Crystal & Space group & System & Theory & Remark & Result \\
\hline
InAu4Sr & F-43m, #216 & - & PET-OMat-S (machine-learned potential) & - & G_Hill 14.55 GPa; VRH Young's modulus 41.12 GPa; elastic stiffness constant C11 91.51 GPa; elastic stiffness constant C12 72.42 GPa; elastic stiffness constant C44 19.31 GPa; Hill-averaged Poisson ratio 0.413 \\
Y6RuI10 & P-1 & neutral Y interstitial, 34-atom cell, from the pure elements & rMS-RPBEl & doubtful: it includes the strain energy of another functional's geometry & formation enthalpy 0.87 eV \\